Calculated properties

Within RPBE ΔSCF on r2SCAN+rVV10 geometries, a surface Ta atom (bonded to 3 N and H, and to C and Si of the adsorbate; level with the adsorbate-free surface's top heavy atom; one of 2 alike) beside reacted SiMe3Cl (split into C2H6Si (on Ta), CH3 (on Ta) and Cl (on Ta)) on bare θ-TaN(0001), ending in Ta (surface coverage 1.12 nm⁻²) (remark: its lab check passed, but had no case like this; the surface is metastable, as it has a lower form; its calibration, in a metal, may not carry over; other products may be lower) is found to have a core-level Ta 4f7/2 binding energy (from the Fermi level, calibrated to one measured line) of 22.69 eV.

Within RPBE//rev-vdW-DF2, the reaction Mo(N(CH3)2)* → Mo(CH3NCH2)* + H* on Mo/Si-terminated tetragonal MoSi2(110) (remark: the barrier may be too low, as DFT didn't follow the whole path; the top lies below the separated reactants or products) is found to have an activation barrier from the adsorbed reactant of 0.70 eV.

Within r2SCAN+rVV10, HfO2 + 6.25 at.% La + 6.25 at.% Nb (cation basis), orthorhombic Pbca, antipolar (epitaxial constraint: polar phase (001), biaxial strain -2%, orientation of lowest energy for this phase, 1 SQS, Hf28La2Nb2O64) is found to have a mean Bader charge of La of 2.15 e, a mean Bader charge of Hf of 2.73 e, a mean Bader charge of Nb of 2.88 e and a mean Bader charge of O of -1.35 e.

Within LAK on r2SCAN geometries, an O atom (neighbours Ga at 1.88 Å (which has 4 O), Zn at 1.99 Å (4 O), Zn at 2.08 Å (5 O), Zn at 2.20 Å (4 O); 2.79 Å from the defect) at an O vacancy (charge 0; the missing O was bonded to 2 In and 2 Zn; nearest metals Zn at 1.4 Å, In at 1.8 Å, Zn at 2.3 Å, In at 3.1 Å and Zn at 3.2 Å) in amorphous In-Ga-Zn-O (In:Ga:Zn = 1:3:2) (remark: such values missed their lab check; a learned potential made the glass) is found to have a quadrupole coupling C_Q of ¹⁷O of 3.57 MHz and a field-gradient asymmetry η of 0.60.

Within ωB97M-V//r2SCAN+rVV10, MgCp2 adsorbed on bare β-Ga2O3(010) (coverage 0.73 per nm², intact) (remark: not checked against measurements; partly dissociated, with a bond stretched by over 18%; the surface is metastable, as it has a lower form; a bond of the surface opens) is found to have an adsorption energy (negative if bound) of -4.23 eV.

A Ga atom (bonded to 4 O; 2.65 Å from the defect) at an O vacancy (charge +2; the missing O was bonded to 2 Ga and 2 Zn; nearest metals Zn at 2.1 Å, Ga at 2.5 Å, Ga at 2.6 Å, Ga at 2.6 Å and Zn at 2.7 Å) in Ga-Zn-O in the amorphous phase (Ga:Zn at. ratio 1:2) was studied in HSE06 on r2SCAN geometries (remark: such values missed their lab check; a learned potential made the glass), where its quadrupole coupling C_Q of ⁷¹Ga equals 24.4 MHz.

Within r2SCAN-D4/SMD//B3LYP-D4, NH3-mediated Ge–Si bond hydrolysis in GeH(SiH3)2–SiH3 (SiGe cluster model) in water (microsolvated by 3 additional H2O, c(etchant) = 1 mol/L, direct path without an adduct) (remark: this method missed its lab check; ωB97M-V's barriers for Ge and SiGe are far above those from measured etch rates) is found to have a Gibbs energy barrier at 25 °C (largest rise from the reactants or any minimum reached first) of 165.2 kJ/mol and a log10 of the Eyring rate per bond in s⁻¹ (25 °C, 1 mol/L of etchant) of -16.2.

Within HSE06 ΔSCF on r2SCAN+rVV10 geometries, a C atom (in C4H13N2OZr; bonded to 3 H and N; one of 4 alike) of the adsorbed product of the step O-Zr(NMe2)3* + H2O → O-Zr(NMe2)2(OH)* + HNMe2 (earlier: Zr(NMe2)4 binds at O-H and loses NMe2 as HNMe2) on amorphous InGaZnO4 with 6.9 OH groups/nm² (surface coverage 0.86 nm⁻²) (remark: not checked against measurements; one small patch, and a learned potential made the glass; the surface is metastable, as it has a lower form; the product may have lower forms) is found to have a core-level C 1s binding-energy shift (relative to C bonded to 3 H and N in gaseous Zr(NMe2)4, a mean over 8 such atoms) of -0.28 eV.

Within HSE06 ΔSCF on r2SCAN+rVV10 geometries, an F atom (bonded to Ta; accepting an H bond from N; one of 5 alike) of intact adsorbed TaF5 on β-Si3N4 (0001) with surface densities of 6.0 nm⁻² for NH2 and 6.0 nm⁻² for NH (surface coverage 0.67 nm⁻²) (remark: not checked against measurements) is found to have a core-level F 1s binding-energy shift (relative to F bonded to Ta in gaseous TaF5, a mean over 5 such atoms) of -3.50 eV.

Within r2SCAN+rVV10, a loss peak (mostly the O-H stretch of weakly hydrogen-bonded OH bonded to Si) in the infrared difference spectrum (after less before, reacting groups only, field normal to the surface, 20 cm-1 line width) of the step O-MoCl4* + BEt3 → O-MoEtCl3* + BEt2Cl (earlier: MoCl5 binds at O-H and loses Cl as HCl) on (101) surface of α-cristobalite SiO2 with 4.9 Q³ silanols/nm² (1.6 nm² supercell) (remark: not checked against measurements; the product may have lower forms) is found to have an infrared intensity lost (per cell, as that of one line of the same height) of 150 km/mol.

the sublimation Zn2(C9H18NO)2(Et)2(s) → Zn2(C9H18NO)2(Et)2(g) (C9H18NO has SMILES CC1(C)CCCC(C)(C)N1[O-]) (molecular crystal, space group P-1, Z = 1 per primitive cell, ordered model of a disordered crystal) was studied in r2SCAN-D4//rev-vdW-DF2 (remark: the same calculation in rev-vdW-DF2 missed its lab check on differences between like compounds), where its static sublimation energy (no vibrations) equals 126.1 kJ/mol, its sublimation enthalpy at 298 K equals 122.9 kJ/mol and its D4 dispersion part of the static sublimation energy equals 93.8 kJ/mol.

a ferroelectric Pca2_1 ZrO2(001) film sandwiched between Mo(110) electrodes under short-circuit conditions (8 cation planes thick, bcc Mo strained to fit the film, abrupt single-domain model, polarization counted from cubic fluorite, with 1 O added for each outermost cation at its top interface, polarized away from the top interface) was studied in TASK on r2SCAN+rVV10 geometries (remark: the same calculation in HSE06 missed its lab check), where its electron barrier (interface that the polarization points away from) equals 2.07 eV, its electron barrier (interface that the polarization points toward) equals 1.67 eV, its hole barrier (interface that the polarization points away from) equals 3.04 eV and its hole barrier (interface that the polarization points toward) equals 3.44 eV.

the reaction HfCp2(NH)Cl* + H* → HfCp2(NH)* + HCl* on Hf/N-terminated HfN(100) was studied in harmonic transition-state theory on rev-vdW-DF2 (remark: this method missed its lab check on barriers; the barrier may be far too high, as the path may not begin at the reactant's lowest pose; the path's real top is probably higher; probably too high; only an estimate, as no saddle converged; a reactant or product has no intact minimum), where its log10 of the forward rate constant in s⁻¹ (200 °C, per site at unit coverages) equals -22.7, its log10 of the forward rate constant in s⁻¹ (300 °C, per site at unit coverages) equals -16.0 and its log10 of the forward rate constant in s⁻¹ (400 °C, per site at unit coverages) equals -11.2.

polar orthorhombic (Pca21) Hf0.5Zr0.5O2 with La on 6.25% of the cation sites and Ta on 6.25% of the cation sites ((001) film at -2% biaxial strain, one quasi-random Hf14Zr14La2Ta2O64 cell, uniform polarization reversal with oxygen crossing the cation planes, through Pbcm) was studied in r2SCAN+rVV10 (remark: this method missed its lab check; real films switch at far lower fields), where its intrinsic coercive field from the path's steepest slope (forward) equals 15.8 MV/cm and its intrinsic coercive field from the path's steepest slope (backward) equals 14.5 MV/cm.

Cu2O(111) (initially clean) + 4.8 HBr(ads) per nm² (surface unit cell of 1.24 nm²) was studied in r2SCAN+rVV10 (remark: a rebuilt layer, which a real surface needn't reach), where its number of broken back bonds in the cell equals 12.

perovskite-structured SrSnO3 ((001) film, biaxial ε∥ = 0%, SG Pnma, pc axes a ≤ b) was studied in r2SCAN+rVV10 (remark: this method missed its lab check; r2SCAN+rVV10 missed a lab check of how strain shifts anatase's soft mode), where its soft-mode share of the ionic permittivity along a equals 0.24 and its soft-mode share of the ionic permittivity along c equals 0.23.

Within ωB97M-V//ωB97X-D3(BJ), the gas-phase dissociation SbMe2(tBu) → SbMe2 + tBu (remark: not checked against measurements) is found to have a bond dissociation energy at 0 K of 2.15 eV.

Interstitial O paired with F sitting off-centre in the Ru vacancy in Ru (ruthenium) in P63/mmc (96-site supercell, F–O distance 3.36 Å, no shared host neighbors, F coordinated by 3 Ru and O by 4 Ru) was studied in RPBE on rescaled r2SCAN geometries (remark: not checked against measurements; may include binding to the vacancy beside F; the interaction reaches far, so further shells and periodic images may matter), where its binding energy (positive if they attract) equals 0.412 eV.

Within r2SCAN, an In atom (bonded to 6 O; 3.51 Å from the defect) at an O vacancy (charge +2; the missing O was bonded to 4 In; nearest metals In at 2.1 Å, In at 2.3 Å, In at 2.6 Å, In at 2.7 Å and In at 3.3 Å) in amorphous-phase In2O3 (remark: not checked against measurements; a learned potential made the glass; without the cell's charged background, about 0.2 eV higher per unit of positive charge; with the core hole its sign may differ) is found to have an initial-state In 1s binding-energy shift (relative to its element's mean in the defect-free film) of -0.40 eV and an initial-state In 1s binding-energy shift (relative to the same atom without the defect) of -0.01 eV.

The band of the antisymmetric Hf-N stretch of N bonded to two C and Hf (mixed with the rock of CH3 bonded to C; one mode per cell) at the reacting site after the step Si-H* + Hf(NEtMe)4 → Si-Hf(NEtMe)3* + HNEtMe on Si(111), with one H on each top Si atom (1.2 nm² cell) was studied in r2SCAN+rVV10 (remark: not checked against measurements; the product may have lower forms), where its infrared intensity (per cell, field normal to the surface) equals 0.0 km/mol.

Within HSE06, the point defect Pd_Si in 4H-SiC (4H polytype, charge -2, spin 1, on the hexagonal site of Si, about C3v symmetry, nucleus: Si with 4 C at 1.80 to 1.90 Å, 3.08 Å from the atom with the most spin, mean of 3 alike) (remark: the ground state is unsure; the isotropic part lacks core polarization) is found to have an isotropic ²⁹Si hyperfine coupling a of -8.29 MHz and an axial ²⁹Si hyperfine coupling b (A∥ = a + 2b) of -0.55 MHz.

An O atom (bonded to 2 Ga; 3.34 Å from the defect) at interstitial H (charge +1; as a hydroxyl; nearest metals Ga at 2.5 Å, In at 2.7 Å, In at 2.9 Å, Zn at 3.1 Å and Ga at 3.1 Å) in amorphous In-Ga-Zn-O (In:Ga:Zn = 2:3:1) was studied in r2SCAN (remark: such values missed their lab check; a learned potential made the glass), where its quadrupole coupling C_Q of ¹⁷O equals -5.36 MHz and its field-gradient asymmetry η equals 0.65.

Within LAK ΔSCF on r2SCAN geometries, an O atom (neighbours Ga at 1.89 Å (which has 4 O), Zn at 2.01 Å (4 O), Zn at 2.02 Å (4 O), Zn at 2.20 Å (4 O); 2.74 Å from the defect) at an O vacancy holding two H (charge 0; as two H on metals; the missing O was bonded to 1 In, 1 Ga and 2 Zn; nearest metals In at 2.1 Å, Zn at 2.1 Å, Zn at 2.1 Å, Ga at 2.5 Å and Zn at 3.4 Å) in amorphous In-Ga-Zn-O (In:Ga:Zn = 1:1:2) (remark: not checked against measurements; a learned potential made the glass) is found to have a core-level O 1s binding-energy shift (relative to its element's mean in the defect-free film) of 0.16 eV.

The point defect Pt_i in VN in P-6m2 was studied in r2SCAN (remark: not checked against measurements; it pushes an atom of V off its site), where its solution energy (against bulk Pt) equals 14.06 eV.